DFT results

compound & system & functional & remark & log₁₀(r(TiN(100))/r(Si$_3$N$_4$)), T = 150 °C & log₁₀(r(TiN(100))/r(Si$_3$N$_4$)), T = 250 °C \\
\hline
bare TiN(100) versus amorphous Si3N4 with 4.3 NH2 and 4.3 NH per nm² & initial uptake of RuO4 after the inhibitor 1,2,4-triazole (100 Pa; a full layer wherever it stays), precursor at 10 Pa & transition-state theory on rev-vdW-DF2//r2SCAN+rVV10 (no better than guessing on published processes) & this method missed its lab check on sticking probabilities; first steps on ideal surfaces, not a film's selectivity; one patch of a glass that a learned potential made; the slab has a lower form; this approach missed its lab check on selectivity; uptake on TiN(100) is rough & -9.2 & -6.9 \\